According to HSE06, a slab cut parallel to the (010) plane of Ni$_{2}$Pt (~11 Å thick) (remark: doubtful: the cells may be in different spin or electronic states, so their differences needn't come from the stated change) has an electronic DOS in a window of about ±0.2 eV centered on the Fermi energy of 0.216 states/eV per atom, a spin polarisation near the Fermi level of -7.63 % and a largest local magnetic moment (spin contribution) of 1.236 μ_B.
According to r²SCAN+D3(BJ), a Ta substitutional on Te in paratellurite (TeO$_{2}$) (1/8 substitution) (remark: doubtful: a missing or small moment may come from starting with too little spin, or none) has a theoretical maximum bandgap in the neighbourhood of the Fermi energy of 2.599 eV and a theoretical gap between the highest occupied and lowest unoccupied levels of 0.000 eV. Experimentally, undoped TeO2 (α, P41212) has an optical gap of 3.75 eV.
At the N12 level, a Sn substitutional on Bi in BiLuSr$_{2}$O$_{6}$ in R$\bar{3}$, rhombohedral (1/4 substitution) shows a theoretical maximum bandgap in the neighbourhood of the Fermi energy of 2.080 eV and a theoretical gap between the highest occupied and lowest unoccupied levels of 0.000 eV.
At the HISS level, the InNiLa(10$\bar{1}$0) surface in P$\bar{6}$2m, hexagonal (19.2 Å thick layer) (remark: doubtful: it includes the strain energy of another functional's geometry) shows a surface formation energy of 1.15 J m-2.
At the PBEsol level, the Rh$_{4}$Cr$_{3}$Mo(100) surface in I4/mmm, tetragonal (3.7 Å thick layer) (remark: not the ground state) shows an electronic DOS in a window of about ±0.2 eV centered on the Fermi energy of 1.690 states/eV per atom and a largest local magnetic moment (spin contribution) of 2.699 μ_B.
According to r²SCAN, the NiCo$_{3}$Ru$_{2}$(11$\bar{2}$0) surface in P3m1, trigonal (5.2 Å thick layer) has a theoretical energy band gap of 0.00 eV.
At the PBEsol level, Mn$_{4}$YLaSi$_{4}$ in P4/mmm, tetragonal shows an electronic DOS in a window of about ±0.4 eV centered on the Fermi energy of 0.648 states/eV per atom, a spin polarisation near the Fermi level of -13.33 % and a largest local magnetic moment (spin contribution) of 1.756 μ_B.
At the PET-OMat-S (machine-learned potential) level, YCuP in P-6m2 (remark: without LO-TO splitting) shows an ω$_{max}$(Γ) of 338 cm^-1.